{"formula": "Ga2GeSiSr3", "sg": "C2, monoclinic", "xc": "BEEF-vdW", "D(E) averaged from about 0.4 eV below to about 0.4 eV above EF [states/eV per atom]": 0.310}
{"formula": "As3Te4Y8Zn", "sg": "R-3m, rhombohedral", "case": "Si(As) defect, 1-in-6 replacement", "xc": "BEEF-vdW", "D(E) averaged from about 0.4 eV below to about 0.4 eV above EF [states/eV per atom]": 0.458}
{"formula": "Ag8Ga", "sg": "I4/mmm", "xc": "DFT-PBEsol", "D(E) averaged from about 0.4 eV below to about 0.4 eV above EF [states/eV per atom]": 0.273}
{"formula": "LaPdAgSn2", "sg": "P4/nmm", "case": "neutral Pd vacancy, 30-atom cell", "xc": "DFT (r2SCAN)", "D(E) averaged from about 0.4 eV below to about 0.4 eV above EF [states/eV per atom]": 0.426}
{"formula": "BaPd2Sb2", "sg": "P4/nmm, tetragonal", "case": "Bi(Sb) defect (4-fold site), 1-in-12 replacement", "xc": "optB88-vdW", "D(E) averaged from about 0.4 eV below to about 0.4 eV above EF [states/eV per atom]": 0.517}
{"formula": "Cu6Ga6Zr", "sg": "C2/m, monoclinic", "xc": "SOGGA", "D(E) averaged from about 0.4 eV below to about 0.4 eV above EF [states/eV per atom]": 0.263}
{"formula": "CuS4Sn2", "sg": "I4_1/amd, tetragonal", "case": "Zn(Cu) defect, 1-in-4 replacement", "xc": "DFT (LDA)", "D(E) averaged from about 0.4 eV below to about 0.4 eV above EF [states/eV per atom]": 0.387}
{"formula": "Al11LaRh", "sg": "P-1, triclinic", "case": "neutral V(Al) defect (next to 10 Al), 26 atoms per supercell", "xc": "MS1", "D(E) averaged from about 0.4 eV below to about 0.4 eV above EF [states/eV per atom]": 0.379}
{"formula": "Ca5CdCu2", "sg": "Fmmm, orthorhombic", "xc": "hybrid DFT (HSE06)", "D(E) averaged from about 0.4 eV below to about 0.4 eV above EF [states/eV per atom]": 0.552}
{"formula": "GeSi3C", "sg": "R-3m", "xc": "DFT (r2SCAN)", "D(E) averaged from about 0.4 eV below to about 0.4 eV above EF [states/eV per atom]": 0.053}
{"formula": "CaPd2Au4", "sg": "I4/mmm", "xc": "HISS+SOC", "D(E) averaged from about 0.4 eV below to about 0.4 eV above EF [states/eV per atom]": 0.234}
{"formula": "AlB4Mg", "sg": "P6/mmm, hexagonal", "xc": "hybrid DFT (HSE06)", "D(E) averaged from about 0.4 eV below to about 0.4 eV above EF [states/eV per atom]": 0.083}
{"formula": "Al2Co9V", "sg": "P4/mmm, tetragonal", "xc": "optPBE-vdW", "remark": "doubtful", "D(E) averaged from about 0.4 eV below to about 0.4 eV above EF [states/eV per atom]": 1.391, "spin polarization around the Fermi energy [%]": -59.06, "maximum site-projected spin moment [Bohr magnetons]": 1.300}
{"formula": "A15 SnV3", "case": "As(Sn) defect, 1-in-8 replacement", "xc": "DFT (r2SCAN)", "D(E) averaged from about 0.4 eV below to about 0.4 eV above EF [states/eV per atom]": 1.155}
{"formula": "CoRuSi2Y2", "sg": "P-4m2, tetragonal", "case": "neutral Co(Y) defect, 24 atoms per supercell", "xc": "HSEsol", "D(E) averaged from about 0.4 eV below to about 0.4 eV above EF [states/eV per atom]": 0.400, "spin polarization around the Fermi energy [%]": -12.27, "total spin moment per cell [Bohr magnetons]": 2.212, "maximum site-projected spin moment [Bohr magnetons]": 2.081}
{"formula": "CRu2YZn2", "sg": "P4/mmm, tetragonal", "xc": "DFT (LDA)", "D(E) averaged from about 0.4 eV below to about 0.4 eV above EF [states/eV per atom]": 0.486}
{"formula": "Pt2NiCuAl2", "sg": "R3m", "case": "neutral H interstitial, 24-atom cell", "xc": "hybrid DFT (HSE06)", "D(E) averaged from about 0.4 eV below to about 0.4 eV above EF [states/eV per atom]": 0.305}
{"formula": "FeGe2RuSr", "sg": "I-4m2, tetragonal", "case": "neutral V(Sr) defect, 25 atoms per supercell", "xc": "r2SCAN+rVV10", "D(E) averaged from about 0.4 eV below to about 0.4 eV above EF [states/eV per atom]": 0.463, "spin polarization around the Fermi energy [%]": -18.14, "total spin moment per cell [Bohr magnetons]": 11.99, "maximum site-projected spin moment [Bohr magnetons]": 2.760}
{"formula": "Hf3Ni4Ti3Zn2", "sg": "I4/mmm, tetragonal", "xc": "DFT (r2SCAN)", "D(E) averaged from about 0.4 eV below to about 0.4 eV above EF [states/eV per atom]": 1.082}
{"formula": "S3Se5TaW3", "sg": "P1, triclinic", "case": "vanadium at the W position (next to 1 S and 5 Se), 1-in-6 replacement", "xc": "HSE06+D3(BJ)", "D(E) averaged from about 0.4 eV below to about 0.4 eV above EF [states/eV per atom]": 0.319}
{"formula": "C8Mo2Si3Ti3", "sg": "P3m1, trigonal", "case": "Ga(Si) defect (site 1 of 3), 11.1% Ga doping", "xc": "r2SCAN+SOC", "D(E) averaged from about 0.4 eV below to about 0.4 eV above EF [states/eV per atom]": 0.323}
{"formula": "GaSrZn", "sg": "Imm2, orthorhombic", "case": "neutral V(Sr) defect (16-fold site), 24 atoms per supercell", "xc": "DFT-PBEsol", "D(E) averaged from about 0.4 eV below to about 0.4 eV above EF [states/eV per atom]": 0.456}
{"formula": "CNNb2", "sg": "P3m1, trigonal", "case": "neutral H(i) defect, 32 atoms per supercell", "xc": "HISS", "D(E) averaged from about 0.4 eV below to about 0.4 eV above EF [states/eV per atom]": 0.278}
{"formula": "CdS3Sn2", "sg": "Imm2, orthorhombic", "case": "neutral V(S) defect (4-fold site), 30 atoms per supercell", "xc": "rVV10", "D(E) averaged from about 0.4 eV below to about 0.4 eV above EF [states/eV per atom]": 0.045}